Simulation summary

compound; space group; system; functional; remark; result
Ga2Nb2Ti; -; film, in (100) orientation,, slab thickness of about 14 Å, indexed in the ordered cell, Ga atoms nearest the surface replaced with Al; GGA-PBEsol; -; "mean distance to the closest neighbouring atom 2.577 Å; out-of-plane distance between the outermost atoms 12.43 Å; minimum distance d_min from a substitution site to any atom in the rest of the slab 2.516 Å"
trigonal ordered In0.75Ga0.25P0.25As0.75; P3m1, #156; -; HSE; -; average volume per atom 26.4 Å^3/atom
LaCrF6; Fm-3m; (001) surface, 8.4 Å film; r²SCAN; -; computed energy band gap 2.93 eV
cubic Bi4Pt3La3; I-43d, #220; -; LAK; -; DOS near E_F (about ±0.4 eV) 0.806 states/eV per atom
trigonal RhNaRb2Br6(10-10) slab; P-3m1, #164; 12.7 Å thick layer; HSE12s; -; E_vac − E_VBM 6.65 eV
hexagonal yttrium oxide; P-3m1, #164; niobium replacing yttrium (Nb_Y), substitution level 1/18; r²SCAN; -; "unit cell dimension a 3.649 Å; unit-cell parameter c 5.811 Å; average distance from the dopant site to its 7 nearest neighbors 2.307 Å; relative change in volume per atom -0.975 %"
monoclinic CsC2N5(0 0 1) slab; C2/c, #15; 15.0 Å thick layer; LDA; doubtful: it includes the strain energy of another functional's geometry; γ_surf 0.16 J m⁻²
NbAu2; P6/mmm; Cd substituting for Au, 1 in 18; PBEsol+DMFT; -; "maximum PM-phase persistent d-shell moment 0.175 Bohr magnetons; largest equal-time local magnetic moment of any d shell 1.786 Bohr magnetons"
orthorhombic Co2IrCr; Cmcm, #63; -; PBEsol+DMFT; -; "maximum PM-phase persistent d-shell moment 0.306 Bohr magnetons; largest equal-time local magnetic moment of any d shell 2.037 Bohr magnetons; m*/m_band 1.460"
MgZrSn; P4/nmm; -; r2SCAN+rVV10; -; formation energy per atom -0.39 eV atom⁻¹
monoclinic InAgSe2O8; C2/m, #12; neutral oxygen vacancy defect (Vac_O) (site 1 of 3), supercell of 36 atoms; evGW0@PBEsol; -; "computed largest E_g near the Fermi energy 4.151 eV; computed energy separation between the highest filled and lowest empty states 4.151 eV"
CaHf5Al2N2; P1; close pair; r²SCAN; -; "DOS near E_F (about ±0.4 eV) 0.496 states/eV per atom; pair interaction energy E_int (negative values indicate attraction) -0.089 eV"
rhombohedral NiPtFe2; R-3m, #166; -; GGA-PBEsol; -; average volume per atom 12.3 Å^3/atom
akimotoite (magnesium metasilicate); R-3, #148; rhenium replacing silicon (Re_Si), substitution level 1/8; optB86b-vdW; doubtful: it includes the strain energy of another functional's geometry; energy of substitution 6.04 eV
orthorhombic Zn3STe2; C222, #21; -; GW (G0W0@r2SCAN); -; "computed largest E_g near the Fermi energy 1.334 eV; computed energy separation between the highest filled and lowest empty states 1.334 eV"
Si2Te; -; neutral Si-on-Te antisite in a sheet, 24-atom cell, Si-rich; WC; doubtful: it includes the strain energy of another functional's geometry; formation energy E_f 1.22 eV
trigonal AgYS2; P3m1, #156; -; GGA-PBEsol; -; "arithmetic mean of the Voigt and Reuss shear moduli 19.25 GPa; VRH-averaged elastic modulus E 53.08 GPa; elastic modulus C11 116.8 GPa; elastic modulus C12 52.94 GPa; elastic modulus C13 52.10 GPa; elastic modulus C33 106.9 GPa"
Al2B2PSb2As; Cm; -; PET-MAD-S 1.6 (machine-learned potential); -; mixing energy relative to Al2B2PAs3 and Al2B2PSb3 in the Cm structure 74.68 meV per atom
rhombohedral Sn2AuSb(11-20) slab; R-3m, #166; 8.4 Å thick layer; PET-OMat-S (machine-learned potential); -; γ_surf 0.44 J m⁻²
orthorhombic Sc4AsS2; Cmcm, #63; -; MACE-MPA-0 (machine-learned potential); -; formation energy per atom -1.51 eV atom⁻¹
orthorhombic La4AsTe3; Cmmm, #65; -; r²SCAN; -; DOS near E_F (about ±0.4 eV) 0.534 states/eV per atom
triclinic W2CuYO8; P-1, #2; -; GGA-PBEsol; doubtful: two programs disagree under PBEsol; "optical reflectivity at a wavelength of 589 nm 23.79 %; 589 nm extinction coefficient 0.695"
GaSc3; -; film, in (10-10) orientation,, ≈11 Å thick, Sc → Fe substitution at the outermost Sc sites; HSE12s; -; WF 3.95 eV
triclinic VHgO3; P-1, #2; nanosheet, 1-layer; HSE06+D3(BJ); -; E_vac − E_VBM 8.32 eV
tetragonal Zn2AgY3(1 1 0) slab; P4/mmm, #123; 7.5 Å thick layer; GGA-PBEsol; -; DOS near E_F (about ±0.2 eV) 1.032 states/eV per atom
tetragonal CuLaBaO4; I4mm, #107; neutral copper vacancy defect (Vac_Cu), 35-atom supercell, referenced to the pure elements; GGA-PBEsol; -; formation energy E_f 2.89 eV
trigonal P2WO8; P-3m1, #164; nanosheet, 1-layer; GGA-PBEsol; -; CBM depth below vacuum 8.03 eV
rhombohedral nickel(II) telluride; R3m, #160; nanosheet, 2 layers thick; rVV10; -; cleavage energy E_cl 0.64 J m⁻²
tetragonal Pb4CaS5; I4/m, #87; neutral sulfur vacancy defect (Vac_S) (next to 2 Ca and 4 Pb), supercell of 40 atoms; DD-RSH-CAM; -; "computed largest E_g near the Fermi energy 0.842 eV; computed energy separation between the highest filled and lowest empty states 0.842 eV"
Li4Ag3; I4/mmm; -; GGA-PBEsol; doubtful: it relaxed to a cell whose proportions differ from the given one's by over 8%; DOS near E_F (about ±0.4 eV) 0.317 states/eV per atom
hexagonal GaHf4C2Se; P-6m2, #187; -; HSE; -; DOS near E_F (about ±0.4 eV) 0.190 states/eV per atom
tetragonal Ag2Pd9Pt; P4/mmm, #123; cadmium replacing silver (Cd_Ag), substitution level 1/4; r²SCAN; -; "unit cell dimension a 3.924 Å; unit-cell parameter c 11.97 Å; average distance from the dopant site to its 12 nearest neighbors 2.803 Å; relative change in volume per atom 0.430 %"